Calculated properties

Crystal, Space group, Functional, Remark, Bulk elastic modulus [GPa], expt.
zinc-blende AlAs, No. 216, optB88-vdW, -, 67, bulk modulus = 77 GPa (zincblende)
MgSiO₃, No. 8, DFT (PBEsol), -, 84, "MgSiO3 (perovskite, Pnma): bulk modulus = 258 GPa (K' assumed 4, DAC powder XRD)"
HfTiMo2Si4, Pm, PET-OMat-S (machine-learned potential), -, 171, -
AlTiO₃, No. 161, SevenNet-l3i5 (machine-learned potential), -, 209, -
zinc-blende HgSe, -, DFT (PBE), -, 42, bulk modulus = 51.7 GPa (zincblende)
AgSrSeCl, No. 129, PET-MAD-S 1.6 (machine-learned potential), -, 42, -
NbZrO₄, No. 26, MACE-MPA-0 (machine-learned potential), -, 141, -
Al₂Cu₃Ni₂, No. 160, EAM (force field), doubtful: it relaxed to a cell whose proportions differ from the given one's by over 8%, 72, -